Calculated properties

1. FrAgN<sub>2</sub>O<sub>6</sub> in C2/m: hybrid DFT (HSE06) calculated bandgap energy 4.55 eV
2. Np<sub>3</sub>AcTl<sub>4</sub>O<sub>12</sub> in C2/m: r²SCAN+U calculated bandgap energy 1.75 eV
3. Ag<sub>4</sub>BrCl<sub>2</sub>F in Pmn2<sub>1</sub>: hybrid DFT (HSE06) calculated bandgap energy 2.07 eV
4. Bi<sub>2</sub>Te<sub>3</sub> in C2/m: hybrid DFT (HSE06) calculated bandgap energy 0.53 eV; vs experiment: Bi2Te3 (phase not stated): band gap = 0.15 eV (approximate value)
5. AlNaK<sub>2</sub>As<sub>2</sub> in Ibam: hybrid DFT (HSE06) calculated bandgap energy 1.95 eV
6. ReTmSr<sub>2</sub>O<sub>6</sub> in Fm-3m: hybrid DFT (HSE06) (remark: 4f levels left out) calculated bandgap energy 0.15 eV
7. LaSr<sub>2</sub>F<sub>8</sub> in Immm: DFT (r2SCAN) calculated bandgap energy 1.06 eV
8. In<sub>3</sub>SBr<sub>7</sub> in P3m1: hybrid DFT (HSE06) calculated bandgap energy 3.29 eV
9. SnNiGd in Pnma: DFT (r2SCAN) calculated bandgap energy 0.00 eV
10. FeLa<sub>2</sub>GeO<sub>6</sub> in P-1: r²SCAN+U calculated bandgap energy 2.88 eV
11. YPdAs in P-62m: hybrid DFT (HSE06) calculated bandgap energy 0.00 eV
12. PdFeBr<sub>4</sub> in I-4: hybrid DFT (HSE06) calculated bandgap energy 2.34 eV
13. ordered Ba<sub>0.5</sub>Sr<sub>1.5</sub>Pb in Pmc2<sub>1</sub>: hybrid DFT (HSE06) calculated bandgap energy 0.39 eV
14. solongoite Ca<sub>2</sub>B<sub>3</sub>O<sub>8</sub>H<sub>4</sub>Cl: hybrid DFT (HSE06) calculated bandgap energy 7.31 eV
15. C<sub>6</sub>H<sub>6</sub>N<sub>2</sub>O<sub>2</sub>S in P2<sub>1</sub>/c: hybrid DFT (HSE06) calculated bandgap energy 4.14 eV
16. LaNi8P2 in C2/m: DFT (r2SCAN) calculated bandgap energy 0.00 eV